DFT results

crystal  symmetry  theory  linear-response Néel temperature T<sub>N</sub> [K]
orthorhombic Fe<sub>2</sub>Sr<sub>3</sub>O<sub>5</sub>  Cmmm, orthorhombic  r²SCAN linear response, Monte Carlo  246